r²SCAN gives the (120) surface of LuMn4C4 in I4/m a specific surface energy of 1.83 J/m².
r²SCAN gives Ta₃BC₂ in Pmmm a formation energy from the elements of -0.74 eV per atom.
r²SCAN+rVV10 predicts that In₃Ga₂Sb₅ in Cmc2₁ has a calculated direct band gap of 0.26 eV.
r²SCAN predicts that Y₃SnH₄ in P4/mmm has a net magnetic moment μ of 0.00 μB/atom.
HSE predicts that CuMoF5 in C2/c has a formation energy from the elements of -2.22 eV per atom.
r²SCAN+rVV10 predicts that Ag3Ga2P3 in P-4 has a net magnetic moment μ of 0.00 μB/atom.
r²SCAN predicts that LiV₃O₄ in I4₁32 has a site magnetic moment (max.) of 1.94 μB, a magnetization of 0.00 T, an unsigned degree of spin polarisation at EF of 0.00 % and a FM stabilisation energy against the most favourable competing order of -260.8 meV per magnetic atom.
r²SCAN predicts that Ca₃ZrGe₃TeO₁₄ in R-3m has a V/N of 11.1 Å3/atom.
r²SCAN+rVV10 predicts that a (114)-oriented HgCdGeSiP₄ surface in I-4 has a specific surface energy of 0.91 J/m².
r²SCAN+U predicts that Sr₂TiTaO₆ in P2₁/c has an elastic shear modulus of 70 GPa and a tensile modulus of 185 GPa.
r²SCAN predicts that Pb₂ReO₄ in Pbam has a theoretical density of 9.76 g cm⁻³, an E_hull (compound itself excluded from the hull) of 22 meV atom⁻¹ and an atomization energy per atom of 4.90 eV per atom.
r²SCAN gives aluminum azide (Al(N₃)₃) in R-3m a theoretical density of 0.82 g cm⁻³, an E_hull (compound itself excluded from the hull) of 659 meV atom⁻¹ and an atomization energy per atom of 4.35 eV per atom.